Calculated properties

Cd$_4$Zn$_3$SeTe$_6$ (R3m, No. 160), Sb$_{\mathrm{Te}}$ defect (site 3 of 6), 1 of 18 replaced / r²SCAN+rVV10 (remark: doubtful: it includes the strain energy of another functional's geometry) / energy of substitution 1.7 eV
zircon-type EuCrO$_4$ (100) surface, film thickness 3.6 Å / SOGGA / vacuum work function 4.3 eV